First-principles data

V3InCd2Ag2O12 [Cc], (0 1 0) facet; r²SCAN; surface energy γ: 0.7 J/m^2
Zr2Hf2CsN5 [P6_3/mmc], (0001) facet; r²SCAN+rVV10; surface energy γ: 0.2 J/m^2
InAlAs2 [Pna21], (210) surface; r²SCAN; surface energy γ: 0.6 J/m^2
ordered In0.5Ga0.5Sb [Pmc2_1], (1 1 0) facet; r²SCAN+rVV10; surface energy γ: 0.5 J/m^2
InZnHgLiSe2S2 [P1], (1 1 -1) facet; r²SCAN+rVV10; surface energy γ: 0.6 J/m^2
TlCsF3 [Fm-3m], (1 1 1) facet, another termination; r²SCAN+rVV10 (remark: may be polar); surface energy γ: 0.5 J/m^2
Nb3Bi5O16 [P2], (1 1 -1) facet; r²SCAN (remark: may be polar); surface energy γ: 0.9 J/m^2
Li11InMo6O24 [P1], (011) surface; r²SCAN; surface energy γ: 0.4 J/m^2
In16PbSe7S16 [C2], (1 1 -1) facet; r²SCAN (remark: perhaps lowered by a distortion); surface energy γ: 0.4 J/m^2
ThCeBa2O6 [P2_1/c], (1 1 -2) facet; r²SCAN (remark: perhaps lowered by a distortion); surface energy γ: 0.9 J/m^2
CrWTa5C5 [P4/nmm], (0 0 1) facet; r²SCAN; surface energy γ: 1.6 J/m^2
ordered Ge0.125Si0.875C [P3m1], (10-10) facet; r²SCAN; surface energy γ: 2.5 J/m^2
Ho2ScOs7B2 [R3m], (01-18) surface; r²SCAN; surface energy γ: 2.4 J/m^2
ordered SrGa0.5Al0.5 [R3m], (0001) facet; r²SCAN+rVV10; surface energy γ: 0.4 J/m^2
PbPtZr [F-43m], (3 3 1) facet; r²SCAN+rVV10 (remark: may be polar); surface energy γ: 1.9 J/m^2
Cr2GeO5 [C2/c], (1 1 -2) facet; r²SCAN; surface energy γ: 1.6 J/m^2
KAs [P2_12_12_1], (1 0 2) facet; r²SCAN+rVV10; surface energy γ: 0.3 J/m^2
AgI [P-3m1], (0001) facet; r²SCAN+rVV10; surface energy γ: 0.1 J/m^2
AlIr2Ti3O [Fd-3m], (3 3 1) facet; PBEsol; surface energy γ: 2.4 J/m^2
Mg2Ca3Te5 [P6_3/mmc], (0001) facet; r²SCAN+rVV10; surface energy γ: 0.7 J/m^2
Bi2Sn2O7 [Cc], (110) surface; r²SCAN (remark: may be polar); surface energy γ: 1.2 J/m^2
In2NiLu [Cmcm], (0 4 1) facet, spin-unpolarized; r²SCAN; surface energy γ: 1.2 J/m^2
KNd2CuS4 [Cmcm], (011) surface; r²SCAN; surface energy γ: 0.6 J/m^2
CaSe [P6_3/mmc], (10-13) facet; r²SCAN; surface energy γ: 0.7 J/m^2